Simulation summary

crystal & case & functional & remark & thermochemical threshold Eth(0 K) [eV] \\
\hline
gas-phase dissociative electron attachment e⁻ + V(NtBu)F3 → VF3⁻ + NtBu & - & B2GP-PLYP-D3(BJ)//ωB97X-D3(BJ) & not checked against measurements & 2.96 \\
gas-phase dissociative ionization e⁻ + Nb(O)HEt2 → NbHEt2 + O⁺ + 2 e⁻ & - & B2GP-PLYP-D3(BJ)//ωB97X-D3(BJ) & not checked against measurements & 21.65 \\
the gas-phase dissociative electron attachment e⁻ + TePhCl → TeCl⁻ + Ph & - & B2GP-PLYP-D3(BJ)//ωB97X-D3(BJ) & not checked against measurements & 0.51 \\
gas-phase dissociative ionization e⁻ + PH(NEt2)2 → PH(NEt2) + NEt2⁺ (rearranged) + 2 e⁻ & - & B2GP-PLYP-D3(BJ)//ωB97X-D3(BJ) & not checked against measurements & 7.82 \\
gas-phase dissociative electron attachment e⁻ + AlMe2(iPr-amd) → AlMe(iPr-amd)⁻ + CH3 & iPr-amd: N,N'-diisopropylacetamidinato & ωB97M-V//ωB97X-D3(BJ) & not checked against measurements & 3.33 \\
gas-phase ion-pair formation e⁻ + PdCp(NH2) → Pd(NH2)⁺ + Cp⁻ + e⁻ & - & CCSD(T)//ωB97X-D3(BJ) & not checked against measurements; some of this molecule's thresholds have a large triples correction & 8.64 \\
electron-impact dissociative attachment of MgH(NiPr2) gas forming Mg(NiPr2) and H⁻ & - & PBE0-D3(BJ)//ωB97X-D3(BJ) & not checked against measurements & 2.26 \\
gas-phase dissociative electron attachment e⁻ + Zr(NHMe)(NMe2)3 → Zr(NMe2)3⁻ + NHMe & - & B2GP-PLYP-D3(BJ)//ωB97X-D3(BJ) & not checked against measurements & 3.83 \\
gas-phase dissociative ionization e⁻ + VCl3(SMe) → VCl3 + SMe⁺ (rearranged) + 2 e⁻ & - & PBE0-D3(BJ)//ωB97X-D3(BJ) & not checked against measurements & 10.24 \\
gas-phase dissociative ionization e⁻ + LaH(OEt)2 → La(OEt)2⁺ + H + 2 e⁻ & - & B2GP-PLYP-D3(BJ)//ωB97X-D3(BJ) & not checked against measurements & 7.40 \\
gas-phase dissociative electron attachment e⁻ + Hf(OMe)4(NMe3) → Hf(OMe)4⁻ + NMe3 & - & ωB97M-V//ωB97X-D3(BJ) & not checked against measurements & 1.58 \\
the gas-phase ion-pair formation e⁻ + BCl2(NiPr2) → BCl(NiPr2)⁺ + Cl⁻ + e⁻ & - & PBE0-D3(BJ)//ωB97X-D3(BJ) & not checked against measurements & 7.40 \\
gas-phase dissociative electron attachment e⁻ + WO2Et2 → WO2Et + C2H5⁻ & - & CCSD(T)//ωB97X-D3(BJ) & not checked against measurements & 3.43 \\
gas-phase dissociative electron attachment e⁻ + S(OEt)2 → S(OEt)⁻ + OEt & - & CCSD(T)//ωB97X-D3(BJ) & not checked against measurements; a structure keeps a stray imaginary mode & 1.07 \\
gas-phase dissociative ionization e⁻ + Ti(NH2)2(NMe2)2 → Ti(NH2)2(NMe2) + NMe2⁺ (rearranged) + 2 e⁻ & - & r²SCAN-D4//ωB97X-D3(BJ) & not checked against measurements & 9.20 \\
gas-phase ion-pair formation e⁻ + SnCl(NMe2)2 → SnCl(NMe2)⁻ + NMe2⁺ (rearranged) + e⁻ & - & B2GP-PLYP-D3(BJ)//ωB97X-D3(BJ) & not checked against measurements & 5.60 \\
the gas-phase dissociative ionization e⁻ + WCl5(NHtBu) → WCl4(NHtBu) + Cl⁺ + 2 e⁻ & - & B2GP-PLYP-D3(BJ)//ωB97X-D3(BJ) & not checked against measurements & 15.09 \\
gas-phase dissociative ionization e⁻ + SiF3(SMe) → SiF3 + SMe⁺ (rearranged) + 2 e⁻ & - & CCSD(T)//ωB97X-D3(BJ) & not checked against measurements & 11.90 \\
the gas-phase dissociative ionization e⁻ + Ti(OEt)2 → Ti(OEt)⁺ + OEt + 2 e⁻ & - & CCSD(T)//ωB97X-D3(BJ) & not checked against measurements; a structure keeps a stray imaginary mode & 11.19 \\
the gas-phase dissociative ionization e⁻ + HiPr-fmd → iPr-fmd + H⁺ + 2 e⁻ & parent molecule: N,N'-diisopropylformamidine & CCSD(T)//ωB97X-D3(BJ) & - & 17.68 \\
gas-phase dissociative ionization e⁻ + Pt(CO)3(NMe3) → Pt(CO)3⁺ + NMe3 + 2 e⁻ & - & ωB97M-V//ωB97X-D3(BJ) & not checked against measurements & 8.78 \\
gas-phase dissociative ionization e⁻ + Ni(allyl)(hfac) → Ni(allyl)⁺ + hfac + 2 e⁻ & hfac: hexafluoroacetylacetonato & PBE0-D3(BJ)//ωB97X-D3(BJ) & not checked against measurements & 11.59 \\
the gas-phase dissociative ionization e⁻ + Ni(NMe2)2 → Ni(NMe2)⁺ + NMe2 + 2 e⁻ & - & CCSD(T)//ωB97X-D3(BJ) & not checked against measurements; a ground state's spin is unsure & 9.85 \\
the gas-phase ion-pair formation e⁻ + Y(OH)(OEt)2 → Y(OEt)2⁺ + OH⁻ + e⁻ & - & B2GP-PLYP-D3(BJ)//ωB97X-D3(BJ) & not checked against measurements & 8.87 \\